Calculated properties

Al-terminated Al₃Ti(110) surface with one Al atom at 5.4 Å depth replaced by Rh by rev-vdW-DF2 (remark: this method missed its lab check on pure metals) -> substitution energy of Rh for Al relative to bulk Rh and bulk Al -0.27 eV
a 5-atom Sb cluster on Ir(111), unreacted with the surface by RPBE (remark: the same calculation in r2SCAN+rVV10 missed its lab check) -> energy change on going from the flat-lying to the heaped or upright form 2.87 eV
tungsten carbide (P6̄m2, no. 187), Ca diffusing by the vacancy mechanism, on W's site, paired with a vacancy of W by r2SCAN meta-GGA (remark: not checked against measurements; may not be converged with the cell's size) -> vacancy–solute binding energy, positive for attraction 1.45 eV
homogeneous gas-phase protolytic reaction between SiF₄ and CH₃SH producing SiF₃SCH₃ and HF by PW6B95-D3(BJ)//ωB97X-D3(BJ) -> heat of reaction ΔH at 298 K 87.3 kJ/mol